First-principles data

CaFeIn3O4 [R-3m] was studied in r²SCAN, where its computed least direct gap equals 0.47 eV.